Simulation summary

Q: What does PET-OMat-S (machine-learned potential) give for PtPdNiGa intermetallic (Pmmm, No. 47)?
A: The compression modulus is 180 GPa.